With at 0 K, LDA, we obtain for NaMgRhH6 [#216] a largest component of the clamped Pockels tensor of 5.04 pm/V, a maximum clamped electro-optic figure of merit n³r of 54.6 pm/V and a maximum ratio of clamped n³r to the dielectric constant in the field direction of 3.87 pm/V.
Calculations on β-KBiP2Se6 with at 0 K, r2SCAN+rVV10 yield a largest component of the clamped Pockels tensor of 27.13 pm/V, a clamped (n³r)_max of 627.6 pm/V and a maximum ratio of clamped n³r to the dielectric constant in the field direction of 22.33 pm/V.
With at 0 K, r2SCAN, we obtain for (H3O)PbI3 [#173] a largest component of the clamped Pockels tensor of 5.52 pm/V, a clamped n³r/ε in the optimal direction (ε parallel to the applied field) of 2.73 pm/V and a maximum clamped electro-optic figure of merit n³r of 48.1 pm/V.
Calculations on KLiHgS2 [#119] with at 0 K, r2SCAN+rVV10 yield a largest component of the clamped Pockels tensor of 5.28 pm/V, a maximum clamped electro-optic figure of merit n³r of 59.6 pm/V and a clamped n³r/ε in the optimal direction (ε parallel to the applied field) of 4.83 pm/V.
With at 0 K, the Pockels tensor, we obtain for Mg3NF3 [Pm-3m] a largest component of the clamped Pockels tensor of 0.00 pm/V, a maximum ratio of clamped n³r to the dielectric constant in the field direction of 0.00 pm/V and a clamped (n³r)_max of 0.0 pm/V.
With at 0 K, the Pockels tensor, we obtain for Sr2PbSe3 [Immm] a largest component of the clamped Pockels tensor of 0.00 pm/V, a maximum ratio of clamped n³r to the dielectric constant in the field direction of 0.00 pm/V and a clamped (n³r)_max of 0.0 pm/V.
Calculations on Cd(NO3)Cl [#33] with at 0 K, r2SCAN+rVV10 yield a largest component of the clamped Pockels tensor of 4.09 pm/V, a maximum clamped electro-optic figure of merit n³r of 18.9 pm/V and a clamped n³r/ε in the optimal direction (ε parallel to the applied field) of 2.67 pm/V.
Calculations on α-beryllium sulfate with at 0 K, r2SCAN yield a largest component of the clamped Pockels tensor of 0.69 pm/V, a maximum ratio of clamped n³r to the dielectric constant in the field direction of 0.58 pm/V and a clamped (n³r)_max of 2.5 pm/V.
Calculations on NaAlMoO5 [#9] with at 0 K, r2SCAN yield a largest component of the clamped Pockels tensor of 8.18 pm/V, a maximum clamped electro-optic figure of merit n³r of 57.5 pm/V and a clamped n³r/ε in the optimal direction (ε parallel to the applied field) of 4.48 pm/V.
With at 0 K, the Pockels tensor, we obtain for RbCaCl3 [R-3c] a largest component of the clamped Pockels tensor of 0.00 pm/V, a maximum ratio of clamped n³r to the dielectric constant in the field direction of 0.00 pm/V and a clamped (n³r)_max of 0.0 pm/V.
Calculations on NaZnSiO3(OH) [#19] with at 0 K, r2SCAN yield a largest component of the clamped Pockels tensor of 0.05 pm/V, a clamped n³r/ε in the optimal direction (ε parallel to the applied field) of 0.03 pm/V and a maximum clamped electro-optic figure of merit n³r of 0.20 pm/V.
Calculations on rhombohedral BiAlO3 [#161] with at 0 K, r2SCAN yield a largest component of the clamped Pockels tensor of 21.15 pm/V, a clamped n³r/ε in the optimal direction (ε parallel to the applied field) of 6.42 pm/V and a maximum clamped electro-optic figure of merit n³r of 265.5 pm/V.
Calculations on Rb2MgGeCl6 [#148] with at 0 K, the Pockels tensor yield a largest component of the clamped Pockels tensor of 0.00 pm/V, a maximum ratio of clamped n³r to the dielectric constant in the field direction of 0.00 pm/V and a clamped (n³r)_max of 0.0 pm/V.
With at 0 K, r2SCAN, we obtain for VO2F (vanadium dioxyfluoride) [#1] a largest component of the clamped Pockels tensor of 78.54 pm/V, a clamped (n³r)_max of 980.3 pm/V and a maximum ratio of clamped n³r to the dielectric constant in the field direction of 39.15 pm/V.
With at 0 K, r2SCAN, we obtain for K4Ge3Te6 [C2] a largest component of the clamped Pockels tensor of 12.11 pm/V, a clamped (n³r)_max of 248.2 pm/V and a maximum ratio of clamped n³r to the dielectric constant in the field direction of 12.08 pm/V.
Calculations on 6H-rubidium magnesium chloride with at 0 K, the Pockels tensor yield a largest component of the clamped Pockels tensor of 0.00 pm/V, a maximum ratio of clamped n³r to the dielectric constant in the field direction of 0.00 pm/V and a clamped (n³r)_max of 0.0 pm/V.
With at 0 K, r2SCAN, we obtain for YGaO3 [#161] a largest component of the clamped Pockels tensor of 2.89 pm/V, a clamped (n³r)_max of 25.4 pm/V and a maximum ratio of clamped n³r to the dielectric constant in the field direction of 1.11 pm/V.
Calculations on LuAlO3 (LuAP) [#161] with at 0 K, r2SCAN yield a largest component of the clamped Pockels tensor of 3.86 pm/V, a clamped (n³r)_max of 28.1 pm/V and a maximum ratio of clamped n³r to the dielectric constant in the field direction of 1.03 pm/V.
Calculations on TlTeO2F [Cm] with at 0 K, r2SCAN yield a largest component of the clamped Pockels tensor of 12.83 pm/V, a maximum clamped electro-optic figure of merit n³r of 90.5 pm/V and a clamped n³r/ε in the optimal direction (ε parallel to the applied field) of 7.62 pm/V.
Calculations on RbAg2PO4 [#121] with at 0 K, r2SCAN yield a largest component of the clamped Pockels tensor of 1.89 pm/V, a maximum ratio of clamped n³r to the dielectric constant in the field direction of 0.99 pm/V and a clamped (n³r)_max of 11.8 pm/V.
Calculations on K2NbO3(OH) [Fdd2] with at 0 K, r2SCAN yield a largest component of the clamped Pockels tensor of 80.06 pm/V, a maximum ratio of clamped n³r to the dielectric constant in the field direction of 12.10 pm/V and a clamped (n³r)_max of 634.3 pm/V.
Calculations on CaAl2O(BO3)2 [#155] with at 0 K, PBEsol yield a largest component of the clamped Pockels tensor of 1.39 pm/V, a maximum clamped electro-optic figure of merit n³r of 5.8 pm/V and a maximum ratio of clamped n³r to the dielectric constant in the field direction of 0.98 pm/V.
Calculations on BaAlH5 [Pna21] with at 0 K, r2SCAN yield a largest component of the clamped Pockels tensor of 0.73 pm/V, a maximum clamped electro-optic figure of merit n³r of 6.7 pm/V and a clamped n³r/ε in the optimal direction (ε parallel to the applied field) of 0.48 pm/V.
Calculations on RaBaN2H2 [#11] with at 0 K, the Pockels tensor yield a largest component of the clamped Pockels tensor of 0.00 pm/V, a maximum ratio of clamped n³r to the dielectric constant in the field direction of 0.00 pm/V and a clamped (n³r)_max of 0.0 pm/V.